Calculated properties

At the HSE06@PBE level, CdMgO3Zn (P3m1, trigonal) (-2% biaxial strain in the (11-20) plane) shows a computed minimum direct band gap of 2.815 eV.
At the DFT-PBEsol level, ordered In0.5Al0.5N (P3m1, trigonal) shows a computed minimum direct band gap of 0.954 eV. In experiments on In0.5Al0.5N (alloy, wurtzite, P63mc), the optical gap is 2.56 eV (film, sputtered on sapphire, degenerate n-type 10^20-10^21 cm-3, Burstein-Moss shifted).
At the DFT (LDA) level, 3R-MoSSe (R3m) (+1% uniaxial strain along [11-20]) shows a computed minimum direct band gap of 1.623 eV.
At the PBE0@PBE level, wurtzite GaN (P63mc, hexagonal) (-1% biaxial strain in the (0001) plane) shows a computed minimum direct band gap of 3.931 eV. Experiment gives unstrained GaN (wurtzite, P63mc) a band gap of 3.4 eV (at Γ).
At the DFT-PBEsol level, ordered Mg0.2Hg0.6Zn0.2Te (Imm2, orthorhombic) (-1.5% biaxial strain in the (100) plane) (remark: doubtful: the gap is so narrow that the bands may be crossed or inverted) shows a computed minimum direct band gap of 0.068 eV.
According to optB88-vdW, cubic perovskite AlO3Y has a computed minimum direct band gap of 3.523 eV.
According to HSEsol, ordered Si0.125Ge0.875 (Pmm2, orthorhombic) (+0.75% shear strain between [100] and [010]) has a computed minimum direct band gap of 0.652 eV.
According to HSE06@PBE, ordered W0.5Mo0.5S0.75Se1.25 (P3m1, trigonal) has a computed minimum direct band gap of 1.764 eV.
At the DFT (LDA) level, AsClO4Y4 (P2/m, monoclinic) shows a computed minimum direct band gap of 1.225 eV.
At the DFT (LDA) level, HgPbSSe (R3m, rhombohedral) shows a computed minimum direct band gap of 0.653 eV.
At the PBE0@PBE level, O6SnSr2Zr (P4/mmm, tetragonal) (at 6 GPa) shows a computed minimum direct band gap of 5.542 eV.
According to PBE0@PBE, MgGeP2 (Pna21) has a computed minimum direct band gap of 3.020 eV. In the lab, MgGeP2 (sphalerite, F-43m) shows a band gap of 2.0 eV.
At the hybrid DFT (HSE06) level, BeSc3PS4 (P-43m) shows a computed minimum direct band gap of 2.121 eV.
At the DFT (LDA) level, Cs6OCl4 (R-3c) (+2% uniaxial strain along [0001]) shows a computed minimum direct band gap of 2.103 eV.
According to DFT (r2SCAN), BiNaO3 (R3c, rhombohedral) (started as R3c) has a computed minimum direct band gap of 0.790 eV.
According to DFT (LDA), wurtzite CdSe (P63mc) has a computed minimum direct band gap of 0.267 eV. In experiments on CdSe (P63mc), the band gap is 1.75 eV (hexagonal, 293 K).